First-principles data

crystal  space group  functional  bulk modulus K [GPa]
palladium telluride Pd₅Te  No. 12  DFT-r2SCAN  147
L12 MgAg3  Pm-3m  DFT-r2SCAN  88